{"formula": "rhombohedral NiTaSi (11-20)", "sg": "R-3m", "case": "7.7-Å-thick slab", "xc": "MS-B86bl", "remark": "doubtful: it includes the strain energy of another functional's geometry", "surface formation energy [J/m²]": 2.15}
{"formula": "PrCrO4", "sg": "I41/amd", "case": "(110) surface, 5.1 Å film", "xc": "SOGGA", "remark": "doubtful: it includes the strain energy of another functional's geometry", "surface formation energy [J/m²]": 0.66}
{"formula": "Pb4CdS5", "sg": "I4/m", "case": "(001) surface, 8.8 Å film", "xc": "TM", "remark": "doubtful: it includes the strain energy of another functional's geometry", "surface formation energy [J/m²]": 0.33}
{"formula": "trigonal In2Pd2Sc (0001)", "sg": "P-3m1", "case": "10.9-Å-thick slab", "xc": "DFT (PBEsol)", "surface formation energy [J/m²]": 1.06}
{"formula": "Au", "sg": "Fm-3m", "case": "(10-10) surface, 11.1 Å film", "experiment": "Au (fcc, Fm-3m): mean surface energy = 1.4 J/m² (solid surface tension)", "xc": "HSE06 hybrid DFT", "remark": "doubtful: it includes the strain energy of another functional's geometry", "surface formation energy [J/m²]": 0.93}
{"formula": "LaGa3Al", "sg": "I4mm", "case": "(100) surface, 4.5 Å film", "xc": "r²SCAN+SOC", "remark": "doubtful: it includes the strain energy of another functional's geometry", "surface formation energy [J/m²]": 0.84}
{"formula": "rhombohedral Cd4MgSe2Te3 (11-20)", "sg": "R3m", "case": "4.5-Å-thick slab", "xc": "HSE03", "remark": "doubtful: it includes the strain energy of another functional's geometry", "surface formation energy [J/m²]": 0.22}
{"formula": "rhombohedral Ag2Pt3 (10-11)", "sg": "R-3m", "case": "4.8-Å-thick slab", "xc": "DFT (PBEsol)", "surface formation energy [J/m²]": 1.83}
{"formula": "monoclinic BiFeSc4 (001)", "sg": "C2/c", "case": "10.3-Å-thick slab", "xc": "mBEEF", "remark": "doubtful: it includes the strain energy of another functional's geometry", "surface formation energy [J/m²]": 1.29}
{"formula": "hexagonal Al3Zn2NiY3 (10-10)", "sg": "P-62m", "case": "18.0-Å-thick slab", "xc": "SevenNet-0 (machine-learned potential)", "surface formation energy [J/m²]": 1.02}
{"formula": "tetragonal Pb2Lu (100)", "sg": "I4/mmm", "case": "11.5-Å-thick slab", "xc": "DFT (PBEsol)", "surface formation energy [J/m²]": 0.82}
{"formula": "tetragonal Ga2SiSe (110)", "sg": "I-42d", "case": "10.0-Å-thick slab", "xc": "r²SCAN+rVV10", "surface formation energy [J/m²]": 0.86}